Simulation summary

HISS gives substitutional nickel in silicon (Si) (spin state with total moment 1 μB for defect charge +1 and 0 μB for defect charge 0) (remark: the spin is unsure; a lower electronic state was found; other motions may carry the capture; the carrier changes its orbital on the way; such barriers missed their lab check, and real ones can be far lower) a Marcus barrier for electron capture in charge state +1 of 1.29 eV.

DD-r2SCAN predicts that Cd on Hf's site in monoclinic HfO2 [P21/c] (net spin 1 μB at charge -1 and 0 μB at charge -2) (remark: one charge is never the lowest (negative U); the host also self-traps holes; such barriers missed their lab check, and real ones can be far lower) has a ΔEb for h⁺ capture (Marcus), initial charge state -2 of 0.03 eV.

HISS gives a beryllium-on-carbon substitution in 4H-silicon carbide [P6_3mc, hexagonal] (C k-site, spin moment 0 μB at q = +2, 1 μB at q = +1, not the ground-state structure at q = +1 but a metastable one) (remark: it has rearranged away from the named sites; one charge is never the lowest (negative U); such barriers missed their lab check, and real ones can be far lower) a Marcus barrier for electron capture in charge state +2 of 0.85 eV, a ΔEb for hole capture, q = +1 (classical, from potential energy curves along the configuration coordinate) of 0.72 eV and a ΔEb for h⁺ capture (Marcus), initial charge state +1 of 0.67 eV.

DFT-HSE06 predicts that a nitrogen–gallium divacancy in gallium nitride (GaN) (spin state with total moment 0 μB for defect charge 0 and 1 μB for defect charge -1) (remark: a lower electronic state was found; such barriers missed their lab check, and real ones can be far lower) has a Marcus barrier for electron capture in charge state 0 of 0.00 eV and a ΔEb for h⁺ capture (Marcus), initial charge state -1 of 0.00 eV.